First-principles data

NdPd3H4 (Fm-3m)
functional: r2SCAN+rVV10
remark: 4f moments left out
net moment: 0.00 μB per atom